crystal, system, method, remark, result
O-site N dopant in low-density a-InGaZnO4 (5.24 g/cc), "site: O, original bonds: O–Ga 1.80 Å, O–Ga 1.87 Å, O–Zn 1.95 Å", HISS, "a learned potential made the glass; not checked against measurements, and a related check on crystals missed; a single hole may be bound too weakly; one site in one model", effective electron correlation energy (U) 1.29 eV
interstitial C near the SiO2/4H-SiC interfaces on both polar faces, "2.4 Å into the 4H-SiC from interface 2, the C face, (000-1), of 4H-SiC against SiO2, bonded to 2 C at charge +2, bonded to 2 C + 2 Si at charge -2", HSE06, one site in one model; this method missed its lab check, effective correlation energy U_eff at charge state +1 0.23 eV; effective correlation energy U_eff at charge state 0 1.48 eV; effective correlation energy U_eff at charge state -1 0.44 eV